First-principles data

When NiSi2 [Fm-3m] is calculated with DFT (LDA), the bulk modulus K is 161 GPa.
When ZrTiS2Se2 [P3m1] is calculated with SevenNet-0+D3(BJ) (machine-learned potential), the bulk modulus K is 46 GPa.
We ran SevenNet-0 (machine-learned potential) on Zr2WTaSi4 [Pm] and found that its bulk modulus K is 166 GPa.
We ran r2SCAN+rVV10 on ZrSSe [P3m1] and found that its bulk modulus K is 36 GPa.
We ran PBE+D3(BJ) on TiPtS4 [P2/m] and found that its bulk modulus K is 45 GPa.
We ran MACE-MPA-0 (machine-learned potential) on AuCuSi4Sn4 [C2] and found that its bulk modulus K is 61 GPa.
When SrCaAsCl [Pmmm] is calculated with PET-OMat-S (machine-learned potential), the bulk modulus K is 36 GPa.
When ordered W0.5Mo0.5O3 [P4/mmm] is calculated with SevenNet-0 (machine-learned potential), the bulk modulus K is 215 GPa.
We ran MACE-MPA-0 (machine-learned potential) on MoW2N3 [I4/mmm] and found that its bulk modulus K is 398 GPa.
When Al2AsSb [P-4m2] is calculated with DFT-PBEsol, the bulk modulus K is 62 GPa.
When TiBiSc2O6 [R3] is calculated with PET-OMat-S (machine-learned potential), the bulk modulus K is 131 GPa.
When Fe2CoPtNi4 [Pmm2] is calculated with MACE-MPA-0 (machine-learned potential), the bulk modulus K is 207 GPa.
When ScMn2AlAs [I4mm] is calculated with SevenNet-0 (machine-learned potential), the bulk modulus K is 83 GPa.
When YAlO3 [Imma] is calculated with DFT-PBE, the bulk modulus K is 185 GPa. Measurements on YAlO3 (GdFeO3-type perovskite, Pnma) find a bulk modulus of 192 GPa (isothermal, from high-pressure compression).
When FeCo3Ni [Cm] is calculated with PET-OMat-S (machine-learned potential), the bulk modulus K is 170 GPa.
We ran PET-OMat-S (machine-learned potential) on ZrTi6PtSi8 [Pm] and found that its bulk modulus K is 138 GPa.